{"compound": "CdCl2-type MnCl₂", "system": "two-dimensional crystal, 1-layer slab", "method": "LDA", "remark": "not the ground state", "largest spin moment on one atom [μB]": 4.301}
{"compound": "baddeleyite-type TiO₂", "method": "PBE", "shortest distance between two atoms [Å]": 1.875}
{"compound": "(100)-oriented PtNiGeSi surface", "space_group": "Pmn2₁, #31", "system": "7.0 Å thick film", "method": "PBEsol", "mean distance to the nearest neighbour [Å]": 2.329, "distance between the film's outermost nuclei [Å]": 5.583, "shortest distance between two atoms [Å]": 2.224}
{"compound": "Ba2ScTaO6", "space_group": "P4/mmm", "system": "neutral Ba vacancy, 30-atom cell, from the pure elements", "method": "MACE-MPA-0+D3(BJ) (machine-learned potential)", "formation energy [eV]": 8.0}
{"compound": "(11-20)-oriented FePd surface", "space_group": "R-3m, #166", "system": "5.3 Å thick film", "method": "EAM (force field)", "surface energy [J/m²]": 1.8}
{"compound": "Zr₂S₃O", "space_group": "Pmc2₁, #26", "method": "r2SCAN+D3(BJ)-ATM", "volume [Å³ per atom]": 16}
{"compound": "AlCu", "system": "thin film exposing the (110) face, thickness ≈ 8 Å", "method": "MS2", "theoretical band gap [eV]": 0.0}
{"compound": "HfZr2Ti2N5", "space_group": "C2/m", "system": "neutral Ti vacancy, 30-atom cell, from the pure elements", "method": "PBEsol", "formation energy [eV]": 3.0}